DFT results

NbTaSnSO5 [Cm, no. 8]
functional: SevenNet-0 (machine-learned potential)
formation energy from the elements: -2.10 eV atom⁻¹